Calculated properties

Compound	Symmetry	Case	Functional	Remark	Result
monoclinic HfO2	P21/c, #14	Ir_i, charge +2, spin 1/2, about Ci symmetry, nucleus: O with 4 Hf at 2.19 to 2.28 Å, 2.64 Å from the atom with the most spin, mean of 2 alike	HSE06	the sign means little, as η is near 1	eQV_zz/h at the ¹⁷O nucleus -1.68 MHz; ηQ 0.93
corundum (Al2O3)	-	nearest-neighbor Cl_O–N_O pair, charge +1, spin 1/2, about C1 symmetry, nucleus: O with 4 Al at 1.86 to 2.00 Å, 2.64 Å from the atom with the most spin	r2SCAN on HSE06 geometries	-	eQV_zz/h at the ¹⁷O nucleus 2.17 MHz; atomic spin population (Voronoi partitioning) 0.042 electrons
HfZrO4	Pc	W on Hf's site next to interstitial O, polar orthorhombic phase, Hf and Zr in alternate (001) planes, charge +1, spin 1/2, about C1 symmetry, nucleus: O with 1 W at 2.04 Å, 2 Zr at 2.15 to 2.34 Å and 1 Hf at 2.49 Å, 2.57 Å from the atom with the most spin	r2SCAN on HSE06 geometries	this charge is never the stable one	eQV_zz/h at the ¹⁷O nucleus -2.81 MHz; atomic spin population (Voronoi partitioning) 0.015 electrons
monoclinic ZrO2	P21/c, #14	nearest-neighbor Ga_Zr–Ta_Zr pair, charge +1, spin 1/2, about C1 symmetry, nucleus: O with 3 Zr at 2.04 to 2.19 Å, 2.74 Å from the atom with the most spin	PBEsol on HSE06 geometries	a lower, rearranged state exists; the sign means little, as η is near 1	eQV_zz/h at the ¹⁷O nucleus 1.17 MHz
ZnO	-	nearest-neighbor Na_Zn–Na_Zn pair, charge -1, spin 1/2, about Cs symmetry, nucleus: O with 2 Zn at 1.98 Å and 2 Na at 2.25 to 2.27 Å, with the most spin	r2SCAN on HSE06 geometries	-	eQV_zz/h at the ¹⁷O nucleus -6.98 MHz; atomic spin population (Voronoi partitioning) 0.502 electrons
beta-Ga2O3	C2/m	Ca on Ga's site next to Cl on O's site, charge +2, spin 1, on the Ga site with 4 O at a mean 1.84 Å and the O site with 3 Ga at a mean 1.91 Å, about C1 symmetry, nucleus: O with 3 Ga at 1.89 to 2.04 Å, 5.38 Å from the atom with the most spin	r2SCAN on HSE06 geometries	-	eQV_zz/h at the ¹⁷O nucleus -5.34 MHz; atomic spin population (Voronoi partitioning) 0.518 electrons
MgO	-	nearest-neighbor Al_Mg–Ti_Mg pair, charge 0, spin 3/2, about C2v symmetry, nucleus: O with 1 Al at 1.91 Å, 4 Mg at 2.02 to 2.33 Å and 1 Ti at 2.23 Å, 2.23 Å from the atom with the most spin, mean of 2 alike	r2SCAN on HSE06 geometries	-	eQV_zz/h at the ¹⁷O nucleus -1.69 MHz; atomic spin population (Voronoi partitioning) 0.063 electrons
hexagonal La2O3	-	nearest-neighbor F_O–Zr_La pair, charge +1, spin 1/2, on the O site with 6 La at a mean 2.73 Å, about C1 symmetry, nucleus: O with 1 Zr at 2.14 Å and 3 La at 2.31 to 2.37 Å, 2.14 Å from the atom with the most spin	DD-PBE0 on HSE06 geometries	the sign means little, as η is near 1	eQV_zz/h at the ¹⁷O nucleus 1.15 MHz